Q: What does r2SCAN+rVV10 give for PhSH adsorbed on bare RuO2(110) (coverage 0.85 per nm², intact) (remark: the slab's magnetism is unchecked; the slab's magnetism is probably much exaggerated; at best metastable, as a reacted form is lower in r2SCAN+rVV10)?
A: The deformation energy of the surface is 0.15 eV, the deformation energy of the adsorbate is 0.07 eV, the interaction energy of the deformed adsorbate and surface is -2.50 eV and the nonlocal dispersion term of the adsorption energy is -0.66 eV.

Task: estimate the rev-vdW-DF2 result for adsorbed CHNH on Sc–Si-terminated ScSi(010) (lattice constants ordered c < a < b) (remark: this method missed its lab check).
Answer: formation energy (against CH4(g), NH3(g) and H2(g)) 1.02 eV

Q: What does BEEF-vdW on rescaled rev-vdW-DF2 geometries give for a layer of atomic O on the Rh(111) surface (5.3 oxygen atoms per square nanometer) (remark: the same calculation in rev-vdW-DF2 missed its lab check on pure metals)?
A: The mean adsorption energy per O atom (O taken from gaseous H2O minus H2, negative if exothermic) is 0.50 eV.

Task: estimate the ωB97M-V/SMD//B3LYP-D4 with no outer waters result for the aqueous conversion of [Au(C3H3O4)(OH)(H2O)2]⁺ (square planar, singlet, ligand bound by 1 carboxyl O, protonated at carboxyl O) to [Au(C3H2O4)(H2O)2]⁺ (square planar, singlet, ligand bound by 2 carboxyl O) (balanced by liquid water; ligand, in any protonation state: malonate) (remark: not checked against measurements).
Answer: standard Gibbs energy change at 25 °C 1.7 kJ/mol

Task: estimate the B2GP-PLYP-D3(BJ)//ωB97X-D3(BJ) result for the formation of the C6H6⁺/W(CO)2⁻ ion pair in electron collisions with free W(C6H6)(CO)2 molecules (remark: not checked against measurements).
Answer: thermochemical threshold energy at 0 K 11.36 eV

Q: What does HSE06 give for a vacancy of O in HfSiO4 in I41/amd (charge -3, spin 1/2, about Cs symmetry, nucleus: Hf with 6 O at 2.20 to 2.74 Å, 1 Si at 2.53 Å and 1 Hf at 3.06 Å, with the most spin) (remark: hardly checked against measurements for such a metal; the state is in doubt; the orbital term is left out, and may be large; the isotropic part lacks core polarization)?
A: The principal ¹⁷⁷Hf hyperfine value (smallest in size) is -17.7 MHz, the principal ¹⁷⁷Hf hyperfine value (middle in size) is -39.1 MHz and the principal ¹⁷⁷Hf hyperfine value (largest in size) is -58.6 MHz.

Q: What does dielectric-dependent range-separated hybrid r2SCAN give for substitutional C on the Cl site in freestanding BiOCl monolayer (remark: the same atoms are lower as another defect; such values missed their lab check)?
A: The transition level above valence band (+2/-2) is 3.42 eV, the transition level below conduction band (+2/-2) is 1.51 eV and the transition level relative to the vacuum level (+2/-2) is -5.38 eV.

Q: What does rev-vdW-DF2 give for AlH on Al-terminated Al3Ti(110) (remark: this method missed its lab check)?
A: The formation energy (against Al(s) and H2(g)) is -0.16 eV.

Task: estimate the PBE0-D3(BJ) result for the gas-phase reaction Mn(SiH3)(CO)5 → Mn(SiH3)(CO)4 + CO (remark: this method missed its lab check).
Answer: bond dissociation enthalpy at 298 K 191.0 kJ/mol and reaction entropy at 298 K and 1 bar 152 J/(mol K)

Task: estimate the ωB97M-V//ωB97X-D3(BJ) result for the gas-phase ion-pair formation e⁻ + AlMe3(CO) → AlMe3⁻ + CO⁺ + e⁻ (remark: not checked against measurements; unsure, as CCSD(T) disagrees).
Answer: thermochemical threshold energy at 0 K 14.67 eV

Q: What does B2GP-PLYP-D3(BJ)//ωB97X-D3(BJ) give for the gas-phase dissociative ionization e⁻ + InMe(OH) → In(OH)⁺ + CH3 + 2 e⁻ (remark: not checked against measurements)?
A: The thermochemical threshold energy at 0 K is 9.70 eV.

Task: estimate the HSE06 on r2SCAN geometries result for an O atom (bonded to 1 In and 3 Zn; 3.93 Å from the defect) at an O vacancy (charge +2; the missing O was bonded to 1 In and 3 Zn; nearest metals In at 2.1 Å, Zn at 2.3 Å, Zn at 2.7 Å, Zn at 3.1 Å and Zn at 3.2 Å) in amorphous InZnO_x (In/Zn = 1/3) (remark: such values missed their lab check; a learned potential made the glass).
Answer: quadrupole coupling C_Q of ¹⁷O 3.03 MHz

Q: What does PBE0-D3(BJ)//ωB97X-D3(BJ) give for gaseous Ta(OEt) (name: ethoxotantalum) (remark: not checked against measurements; an electronic state is unsure)?
A: The vertical electron affinity is 0.33 eV.

Task: estimate the RPBE + defect scattering theory result for Sb on a lattice site in hexagonal Ru in #194.
Answer: residual resistivity in the dilute limit (averaged over directions) 8.44 μΩ cm per at.%

Q: What does r2SCAN-D4//ωB97X-D3(BJ) give for the gas-phase dissociative electron attachment e⁻ + Htriaz → (CH3)2CHNHNNC(CH3)2 + H⁻ (parent molecule: 1,3-diisopropyltriazene) (remark: not checked against measurements)?
A: The thermochemical threshold energy at 0 K is 2.34 eV.

Task: estimate the ωB97M-V/SMD//B3LYP-D4 result for the aqueous cleavage of the Si-N bond of Si(SiH3)(NH2)2-NHSiH3 (a cluster model of silicon-rich nitride) by H3PO4 (3 additional explicit water molecules, 1 M etchant, associative mechanism) (remark: this method missed its lab check; probably overstates the barrier, as another protonated group would leave first; ωB97M-V's Si-N barriers are far below those from measured etch rates).
Answer: gas-phase electronic part of the Gibbs energy barrier at 25 °C 199.5 kJ/mol, continuum solvation part of the Gibbs energy barrier at 25 °C -126.4 kJ/mol, zero-point part of the Gibbs energy barrier at 25 °C -11.4 kJ/mol, thermal enthalpy part of the Gibbs energy barrier at 25 °C -5.1 kJ/mol and entropic (-TΔS) part of the Gibbs energy barrier at 25 °C 11.3 kJ/mol

Q: What does LAK + Boltzmann transport with a constant relaxation time give for cubic TlCa3N in #221 (structure optimized with r2SCAN) (remark: the same calculation in r2SCAN missed its lab check on Hall coefficients for a constant mean free path; the mean Hall coefficient's sign depends on the scattering that is assumed)?
A: The ordinary weak-field Hall coefficient at 295 K (negative if electron-like) is 2.54 ×10⁻¹⁰ m³/C.

Q: What does HSE06 (relaxed in HSE06) give for interstitial H in a non-crystalline In-Ga-Zn mixed oxide (In:Ga:Zn = 1:2:1 by moles of metal) (171-atom model no. 4) (remark: a learned potential made the glass; not checked against measurements; the RPA puts such levels lower in energy)?
A: The transition level below conduction band (+1/-1, between each charge's most stable site, counting only the hydride at -1) is -0.89 eV and the transition level below conduction band (+1/-1, between each charge's most stable site) is -0.67 eV.

Task: estimate the HISS result for O at an interstitial site in amorphous In-Ga oxide (In:Ga = 2:1 at. ratio) (site geometry at q = 0: peroxide, O(1)–In 2.12, 2.19 Å, O(2)–In 2.22, 2.25, 2.35 Å) (remark: a learned potential made the glass; not checked against measurements, and a related check on crystals missed; a single hole may be bound too weakly; one site in one model).
Answer: transition level below conduction band (0/-1) 0.30 eV, transition level below conduction band (-1/-2) 2.05 eV, transition level above valence band (0/-1) 3.19 eV and transition level above valence band (-1/-2) 1.44 eV

Q: What does transition-state theory on PBE0-D3(BJ) give for the gas-phase reaction MoOF3 + NH3 → MoOF2(NH2) + HF (remark: not checked against measurements; the saddle lies below the separated products; the barrier from the reactants' complex may be much higher)?
A: The log10 of the rate per molecule in s⁻¹ under 100 Pa of the co-reactant (200 °C) is 1.0, the log10 of the rate per molecule in s⁻¹ under 100 Pa of the co-reactant (300 °C) is 1.2 and the log10 of the rate per molecule in s⁻¹ under 100 Pa of the co-reactant (400 °C) is 1.5.

Task: estimate the ωB97M-V//ωB97X-D3(BJ) result for the gas-phase dissociative ionization e⁻ + HfCl(NH2)2 → HfCl(NH2)⁺ + NH2 + 2 e⁻ (remark: not checked against measurements).
Answer: thermochemical threshold energy at 0 K 11.36 eV

Task: estimate the HSE06 on r2SCAN+rVV10 geometries result for o-Hf0.75Zr0.25O2 (Pca2₁, polar) with 3.12% of O sites vacant and uncompensated (fully relaxed, one Hf24Zr8O62 SQS, lowest unconstrained polarization switching pathway found for 32 f.u.) (remark: not checked against measurements; a path that begins at a vacancy wasn't tried).
Answer: switching barrier 65.4 meV per formula unit

Q: What does ωB97X-D3(BJ) give for gaseous Ti(SiCl3)Cl3 (name: trichloro(trichlorosilyl)titanium)?
A: The zero-point energy is 0.294 eV, the lowest harmonic wavenumber is 37 cm-1 and the highest harmonic wavenumber is 608 cm-1.

Task: estimate the ωB97M-V//ωB97X-D3(BJ) result for the gas-phase ion-pair formation e⁻ + PH2(OMe) → PH(OMe)⁺ + H⁻ + e⁻ (remark: not checked against measurements).
Answer: thermochemical threshold energy at 0 K 10.31 eV